compound, space group, case, method, result
AuIn4(110) surface, No. 68, 5.7 Å film, GGA-PBEsol, E_vac − E_F 4.02 eV
calcite-type BFeO3, No. 167, "neutral antisite B on the Fe sublattice, 40-atom cell, from the pure elements", GGA-PBEsol, energy of formation -0.33 eV
AlAsGaN, No. 156, -, GGA-PBEsol, E_form -0.37 eV per atom
CuZn, No. 166, "neutral antisite Zn on the Cu sublattice, 32-atom cell, Cu-rich", GGA-PBEsol, energy of formation 0.15 eV